Simulation summary

## Sr2Ni3CuSi2 in P3m1, (10-11) surface, ending in Si over Ni and, on the other side, ending in Ni over Cu
r²SCAN results
surface energy averaged over both terminations: 1.41 J/m²
mean tensile surface stress τ (in-plane average): 0.8 N/m

## ordered IrGe0.75Si0.25(001) in Pm, no. 6, outermost layer Ge, subsurface Ir
r²SCAN results
surface energy averaged over both terminations: 1.62 J/m²
mean tensile surface stress τ (in-plane average): -0.7 N/m

## Ag2 Sr3(01-12) in R-3, no. 148, outermost layer Ag, subsurface Sr and, on the other side, outermost layer Sr, subsurface SrAg
r²SCAN results
surface energy averaged over both terminations: 0.53 J/m²
mean tensile surface stress τ (in-plane average): 0.3 N/m

## ordered Ge0.25Si0.75(100) in P-4m2, no. 115, outermost layer GeSi, subsurface 2 Si and, on the other side, outermost layer 2 Si, subsurface GeSi
r²SCAN results
surface energy averaged over both terminations: 1.62 J/m²
mean tensile surface stress τ (in-plane average): 0.0 N/m